First-principles data

compound, case, functional, remark, result
amorphous InZnO_x (In/Zn = 1/2), "Zn atom (bonded to 4 O and 1 H; to 4 O without the defect; 1.69 Å from the defect) at interstitial H (charge -1; as H on metal; nearest metals Zn at 1.6 Å, Zn at 1.7 Å, Zn at 3.2 Å, Zn at 3.2 Å and Zn at 3.2 Å)", HSE06 on r2SCAN geometries, such values missed their lab check; a learned potential made the glass; usually not the lowest form at this charge, ⁶⁷Zn NMR quadrupolar coupling parameter C_Q -17.8 MHz
amorphous GaZnO_x (Ga/Zn = 1/1), "Zn atom (bonded to 4 O; 2.69 Å from the defect) at interstitial H (charge +1; as a hydroxyl; nearest metals Ga at 2.4 Å, Zn at 2.7 Å, Ga at 2.8 Å, Zn at 2.8 Å and Ga at 3.4 Å)", HSE06 on r2SCAN geometries, "such values missed their lab check; a learned potential made the glass; the sign means little, as η is near 1", ⁶⁷Zn NMR quadrupolar coupling parameter C_Q -26.8 MHz
amorphous InGaZnO_x (In/Ga/Zn molar ratio 2/1/3), "Zn atom (bonded to 4 O; 2.91 Å from the defect) at interstitial H (charge -1; as a hydroxyl; nearest metals Zn at 2.3 Å, Zn at 2.4 Å, Ga at 2.7 Å, Zn at 2.9 Å and Ga at 3.0 Å)", HSE06 on r2SCAN geometries, "such values missed their lab check; a learned potential made the glass; it may ionize in a larger cell; metals trap two of the electrons, and in HSE06 such forms are almost never as stable as charge +1; the sign means little, as η is near 1", ⁶⁷Zn NMR quadrupolar coupling parameter C_Q -16.7 MHz
amorphous GaZnO_x (Ga/Zn = 1/2), "Zn atom (bonded to 4 O and 1 H; to 4 O without the defect; 1.97 Å from the defect) at interstitial H (charge -1; as H on metal; nearest metals Zn at 1.6 Å, Zn at 2.0 Å, Zn at 2.4 Å, Ga at 2.5 Å and Ga at 2.9 Å)", LAK on r2SCAN geometries, such values missed their lab check; a learned potential made the glass; usually not the lowest form at this charge; includes a lasting rearrangement of the glass, ⁶⁷Zn NMR quadrupolar coupling parameter C_Q -26.2 MHz
amorphous In-Zn oxide (In:Zn = 1:5), "Zn atom (bonded to 4 O at 1.96 to 2.07 Å), defect-free, quenched sample 3", LAK on r2SCAN geometries, such values missed their lab check; a learned potential made the glass, ⁶⁷Zn NMR quadrupolar coupling parameter C_Q 27.6 MHz
amorphous GaZnO_x (Ga/Zn = 1/5), "Zn atom (bonded to 4 O; 3.45 Å from the defect) at an O vacancy holding one H (charge -1; as H on metal; the missing O was bonded to 1 Ga and 3 Zn; nearest metals Ga at 1.6 Å, Zn at 1.7 Å, Zn at 2.1 Å, Zn at 2.2 Å and Zn at 3.0 Å)", LAK on r2SCAN geometries, "such values missed their lab check; a learned potential made the glass; it may ionize in a larger cell; metals trap two of the electrons, and in HSE06 such forms are almost never as stable as charge +1", ⁶⁷Zn NMR quadrupolar coupling parameter C_Q 21.2 MHz
amorphous InZnO_x (In/Zn = 1/3), "Zn atom (neighbours O at 1.94 and 1.99 Å; H at 1.59 and 1.74 Å; nearest metal Zn at 2.83 Å; 1.59 Å from the defect) at an O vacancy holding two H (charge 0; as two H on metals; the missing O was bonded to 4 Zn; nearest metals Zn at 1.7 Å, Zn at 2.0 Å, Zn at 2.5 Å, Zn at 3.1 Å and Zn at 3.4 Å)", r2SCAN, such values missed their lab check; a learned potential made the glass; includes a lasting rearrangement of the glass, ⁶⁷Zn NMR quadrupolar coupling parameter C_Q 14.6 MHz; EFG asymmetry parameter η 0.68
amorphous Ga-Zn oxide (Ga:Zn = 2:1), "Zn atom (neighbours O at 1.92, 2.12, 2.23 and 2.32 Å; H at 1.66 Å; nearest metal Ga at 2.90 Å; 1.66 Å from the defect) at interstitial H (charge -1; as H on metal; nearest metals Zn at 1.7 Å, Ga at 1.7 Å, Ga at 3.2 Å, Ga at 3.3 Å and Ga at 3.4 Å)", LAK on r2SCAN geometries, such values missed their lab check; a learned potential made the glass; usually not the lowest form at this charge; includes a lasting rearrangement of the glass, ⁶⁷Zn NMR quadrupolar coupling parameter C_Q -22.7 MHz; EFG asymmetry parameter η 0.74
melt-quenched amorphous InGaZnO4 (quench rate 3 K/ps), "Zn atom (bonded to 4 O at 1.96 to 2.12 Å), quenched structure 6, no defects", LAK on r2SCAN geometries, such values missed their lab check; a learned potential made the glass, ⁶⁷Zn NMR quadrupolar coupling parameter C_Q -20.1 MHz